Simulation summary

## MoTiN2(100) surface in P4/mmm, No. 123, outermost layer a half-occupied layer of MoN, subsurface TiN
DFT (r2SCAN) results
tensile surface stress averaged over directions: 3.9 N/m

## La2NiIrO6 in P21/c, (11-3) surface, ending in O over 3 O
DFT (r2SCAN) results
tensile surface stress averaged over directions: 0.8 N/m